Simulation summary

[DFT-r2SCAN] fluorine substituting for oxygen in amorphous InGaZnO4 with a low density of 4.75 g/cm³, charge +1, as a fluoride ion, with F bonded to Zn at 2.07 Å, Zn at 2.08 Å, In at 2.13 Å (remark: a learned potential made the glass): highest harmonic wavenumber of the defect's atoms, with the host held = 417 cm-1, Bader charge of that F = -0.79 e
[DFT-PBEsol] MgAg2In (space group Fm-3m, No. 225), structure optimized with r2SCAN (remark: the lattice has imaginary phonons at 295 K in one or more functionals): product ρλ of resistivity and mean free path (constant mean free path) = 12.0 ×10⁻¹⁶ Ω m²
[B2GP-PLYP-D3(BJ)//ωB97X-D3(BJ)] gas-phase dissociative ionization e⁻ + GaMe(OtBu) → Ga(OtBu)⁺ + CH3 + 2 e⁻ (remark: not checked against measurements): thermochemical threshold energy at 0 K = 9.64 eV
[DFT-r2SCAN] amorphous indium gallium zinc oxide (In:Ga:Zn = 1:3:6 in atomic ratio) with interstitial hydrogen, 154-atom model no. 2 (remark: a learned potential made the glass; not checked against measurements): mean energy over all O sites, relative to the most stable form found (charge +1) = 0.91 eV, standard deviation of the energy over all O sites (charge +1) = 0.33 eV
[rev-vdW-DF2 on r2SCAN+rVV10 geometries] hydrogenated amorphous silicon carbonitride (SiCN:H) with 39% H (modelled as Si36N22C28H54), reaction Si-H + NH3 → Si-NH2 + H2 of one molecule with one Si-H bond, at one 1.5 Å bond picked for a low transition state, with the attacked Si bonded to 2 H, 1 N and 1 C, and the leaving H to 1 Si (remark: the same calculation in r2SCAN+rVV10 missed its lab check on reaction energies; the glass is a bond-switching model): reaction energy (from the free gas and the empty glass, with the by-product removed to the gas, negative if favourable) = -0.48 eV
[HSE06 on r2SCAN geometries] amorphous 4:2:3 indium-gallium-zinc oxide, O atom (bonded to 3 In and 1 Ga at 2.12 to 2.29 Å), melt-quench model no. 3, without defects (remark: such values missed their lab check; a learned potential made the glass): quadrupole coupling C_Q of ¹⁷O = 2.27 MHz
[DFT-PBEsol] AlN (wurtzite), Ca content 16.7% and Ti content 16.7% of cation sites, (0001) film, biaxial strain ε = +2%, one quasi-random cation arrangement in an Al32Ca8Ti8N48 cell (remark: not checked against measurements): longitudinal sound speed along c at open circuit = 8.19 km/s
[PW6B95-D3(BJ)//ωB97X-D3(BJ)] gas-phase reaction HCl + cyclo[OSiH2OSiH2OSiH2OSiH2] → HOSiH2OSiH2OSiH2OSiH2Cl, second reactant: a molecular model of a siloxane ring of four Si; surface modeled: silica (remark: not checked against measurements; part of the path wasn't followed, so the barrier may be higher): activation enthalpy at 298 K (from separated reactants, singlet path) = 76.3 kJ/mol
[DFT (LDA)] polar Pca2₁ ZrO2 with cation-site fractions of 6.25% La and 6.25% Nb, (001) film, biaxial strain ε = +2%, one quasi-random cation arrangement in a Zr28La2Nb2O64 cell (remark: not checked against measurements): mean static permittivity (at fixed strain) = 29.5, static permittivity normal to the film (at fixed strain) = 30.4, mean optical permittivity = 5.57, static permittivity along the long axis a (at fixed strain) = 24.3, static permittivity along b (at fixed strain) = 33.8, static permittivity along the polar axis c (at fixed strain) = 30.4
[B2GP-PLYP-D3(BJ)//ωB97X-D3(BJ)] gas-phase dissociative ionization e⁻ + TeMeBr → TeMe⁺ + Br + 2 e⁻ (remark: not checked against measurements): thermochemical threshold energy at 0 K = 10.42 eV
[DFT-r2SCAN] diamond cubic Si (space group Fd-3m), Sn on Si's site next to interstitial F, charge -1 (remark: such values missed their lab check; one k-point can split like atoms by about 0.3 eV; the frozen core may make Si's shifts 10 to 20% too large): initial-state Si 2p binding-energy shift from the perfect crystal (one atom 0.4 Å from the defect's centre) = -0.09 eV, initial-state Si 2p binding-energy shift from the perfect crystal (mean over 3 atoms 2.5 Å from the defect's centre) = -0.55 eV, initial-state Si 2p binding-energy shift from the perfect crystal (mean over 3 atoms 3.9 Å from the defect's centre) = -0.34 eV, initial-state Si 2p binding-energy shift from the perfect crystal (mean over 3 atoms 4.0 Å from the defect's centre) = -0.41 eV, initial-state Si 2p binding-energy shift from the perfect crystal (mean over 3 atoms 4.5 Å from the defect's centre) = -0.32 eV, initial-state Si 2p binding-energy shift from the perfect crystal (one atom 4.6 Å from the defect's centre) = -0.25 eV
[HSE06 on r2SCAN+rVV10 geometries] wurtzite GaN with Sc on 33.3% of the cation sites, (0001) film at 0% biaxial strain, one quasi-random Ga32Sc16N48 cell, lowest unconstrained path found for polarization reversal in 48 formula units: theoretical band gap (at the transition state) = 3.4 eV
[optB88-vdW//rev-vdW-DF2] AlH2I(a) → AlHI(a) + H(a) on the Mo(110) facet (remark: the same calculation in rev-vdW-DF2 missed its lab check; a bond is so stretched that an adsorbate may be little more than its pieces): activation barrier from the adsorbed reactant = 0.09 eV
[DFT-r2SCAN] amorphous In-Zn oxide (In:Zn = 2:1), O atom (bonded to 4 In; 2.96 Å from the defect) at an O vacancy holding one H (charge -1; as H on metal; the missing O was bonded to 3 In; nearest metals In at 1.5 Å, In at 2.1 Å, In at 2.4 Å, Zn at 2.4 Å and In at 3.6 Å) (remark: not checked against measurements; a learned potential made the glass; it may ionize in a larger cell; metals trap two of the electrons, and in HSE06 such forms are almost never as stable as charge +1; includes a lasting rearrangement of the glass; without the cell's charged background, about 0.2 eV higher per unit of positive charge; with the core hole its sign may differ): initial-state O 1s binding-energy shift (relative to its element's mean in the defect-free film) = 0.77 eV, initial-state O 1s binding-energy shift (relative to the same atom without the defect) = 0.08 eV
[r2SCAN-D4//ωB97X-D3(BJ)] Cl⁻ production by DEA to gas-phase GaCl2(OH) with GaCl(OH) as the neutral fragment (remark: not checked against measurements): thermochemical threshold energy at 0 K = 0.56 eV
[PBEsol ΔSCF on r2SCAN+rVV10 geometries] adsorbate-free Ru(0001), C atom (in CO; bonded to O, and to 3 Ru of the surface) of reacted tricarbonyl(1,3-cyclohexadiene)ruthenium (split into C8H8O2Ru (on Ru) and CO (on Ru)), at a coverage of 0.99/nm² (remark: not checked against measurements; other products may be lower): core-level C 1s binding-energy shift (relative to C bonded to O and Ru in gaseous Ru(chd)(CO)3, after adding the adsorbate-free surface's work function) = -2.66 eV
[rev-vdW-DF2] solid Zn(C8H14NO2)2 (C8H14NO2 has SMILES CCCN=C(C)C=C([O-])OC), molecular crystal, space group P-1, 2 formula units per primitive cell: density = 1.437 g/cm³, lowest optical phonon wavenumber at Γ = 35 cm-1
[transition-state theory on PBEsol with r2SCAN+rVV10's prefactor] individual Al ad-atom on Al(111) whose topmost layer has one in four atoms replaced by In (remark: not checked against measurements; the added element's arrangement is assumed): rate per path of hopping in the easiest direction (25 °C) = 58000 s⁻¹, rate per path of hopping in the easiest direction (100 °C) = 2e+06 s⁻¹, rate per path of hopping in the easiest direction (250 °C) = 1.1e+08 s⁻¹, rate per path of hopping in the easiest direction (400 °C) = 1e+09 s⁻¹
[r2SCAN+rVV10] (0001)-oriented LaF3 surface, top La atom (originally bonded to 9 F) carrying 3 acac (the surface has 3 F fewer), surface area of 1.33 nm² per cell (remark: a state may be metastable): Bader charge of the La atom = 2.40 e, total Bader charge of the ligands = -2.22 e, outward displacement of the La atom = 0.18 Å, length of the La atom's shortest bond to the surface = 2.44 Å, number of the La atom's remaining bonds to the surface = 7
[HISS] H interstitial close to the Si(111)/SiO2 interface, 9.0 Å on the Si side of interface 2, coordinated by 2 Si at charge +1 and by 1 Si at charge -1 (remark: one site in one model; the same calculation in HSE06 missed its lab check): transition level above valence band of Si (+1/-1) = 1.08 eV
[DFT-PBEsol] wurtzite-type GaN substituted with calcium on 12.5% of the cation sites and compensating nitrogen vacancies on 4.17% of the nitrogen sites, σ = 0, Ga42Ca6N46 SQS (one configuration), lowest path found for P reversal of 48 f.u., no constraint on the path (remark: not checked against measurements): switching barrier = 69.4 meV per formula unit
[r2SCAN+rVV10] Ge(111), with one H on each top Ge atom, etch step (*Ge)SiH2F + H(g) → *Ge• + SiH3F(g) (H• breaking the last Si-Ge back bond, from the Si side), 1.25 nm² cell (remark: its k-points omit Γ, so the gap may be too wide): theoretical gap of the thin slab with its surface states (before the step) = 1.48 eV, theoretical gap of the thin slab with its surface states (after the step, with any gaseous product gone) = 0.59 eV
[rev-vdW-DF2//r2SCAN+rVV10] a-SiO2 (4.1 OH/nm²), trimethylaluminium adsorbed on a full inhibitor layer of (dimethylamino)trimethylsilane (bound by SiMe3(NMe2) + H* → SiC3H9* + C2H7N; 2.8 per nm²), less one molecule per cell,, A = 1.45 nm² per cell (remark: not checked against measurements; one patch of a glass that a learned potential made; the slab has a lower form): molecular adsorption energy (negative if bound) = -0.78 eV
[ωB97M-V//r2SCAN+rVV10] NH2/NH-terminated amorphous Si3N4 (4.3 NH2/nm², 4.3 NH/nm²), reaction N-H* + Mo(NtBu)2(NMe2)2 → N-Mo(NtBu)2(NMe2)* + HNMe2 (Mo(NtBu)2(NMe2)2 = bis(tert-butylimido)bis(dimethylamido)molybdenum) at a full inhibitor layer of acetic acid (bound by AcOH + NH2* → C2H3O2* + NH3; 4.3 per nm²), A = 1.16 nm² per cell (remark: not checked against measurements; an unconfirmed saddle; crowded by its periodic images; its edge-sharing tetrahedra may be unusually reactive; one patch of a glass that a learned potential made; the slab has a lower form): activation barrier (from the adsorbed state) = 2.05 eV
[rev-vdW-DF2] 1,3-cyclohexadiene molecule adsorbed on the (111) surface of rhodium, chd: 1,3-cyclohexadiene: zero-point energy change on adsorption = -0.03 eV, net Bader charge on the adsorbate = -0.11 e, work function change on adsorption (one adsorbate per 1.01 nm²) = -0.99 eV, highest harmonic wavenumber of the adsorbate = 3029 cm-1
[DFT-PBEsol] Ru at the Cu(111)/β-Si3N4(0001) coincidence interface, 1 solute per 0.50 nm², 9:1 surface unit cell match, twist angle 0°, Si3N4 strain -0.3% and -0.3% (remark: not checked against measurements; an idealized interface, with no sites tried inside the Si3N4): segregation energy from a substitutional site in bulk Cu (negative if bound) (most stable site) = -0.41 eV
[RPBE//rev-vdW-DF2] decomposition of surface-bound CH to surface-bound carbon and hydrogen atoms on nitrogen/titanium-terminated TiN(100) (remark: not checked against measurements): reaction energy (each species adsorbed separately) = 1.02 eV
[DFT-HSE06] rutile (titanium dioxide), W(Ti), charge +1, spin 1/2, about D2h symmetry: net spin on all the O atoms = 0.16 electrons, net spin on all the Ti atoms = 0.18 electrons, net spin on all the W atoms = 0.66 electrons
[CCSD(T)//ωB97X-D3(BJ)] gas-phase dissociative ionization e⁻ + AlMeBr2 → AlBr2 + CH3⁺ + 2 e⁻ (remark: not checked against measurements): thermochemical threshold energy at 0 K = 13.32 eV
[transition-state theory on rev-vdW-DF2//r2SCAN+rVV10] a-HfO2 (6.7 OH/nm²), butylphosphonic acid adsorbed, 10 Pa gas pressure, 1.19 nm² cell (remark: not checked against measurements; one patch of a glass that a learned potential made): log10 of the equilibrium fractional coverage by the intact molecule, ignoring reactions (250 °C) = 0.0
[a collision-limit estimate on ωB97M(2)//PBE0-D3(BJ)] the gas-phase reaction AsH2(NHtBu) → AsH2 + NHtBu (remark: not checked against measurements): log10 of an upper bound on the high-pressure rate constant in s⁻¹ (200 °C) = -9.2, log10 of an upper bound on the high-pressure rate constant in s⁻¹ (300 °C) = -4.3, log10 of an upper bound on the high-pressure rate constant in s⁻¹ (400 °C) = -0.9
[scalar-relativistic r2SCAN] isolated system of one neutral lithium atom and one neutral antimony atom, in the lowest electronic state located: highest occupied orbital energy (0.1 Å apart) = -8.10 eV, highest occupied orbital energy (0.125 Å apart) = -8.04 eV, highest occupied orbital energy (0.15 Å apart) = -8.02 eV, highest occupied orbital energy (0.2 Å apart) = -7.60 eV, highest occupied orbital energy (0.25 Å apart) = -6.92 eV, highest occupied orbital energy (0.3 Å apart) = -6.85 eV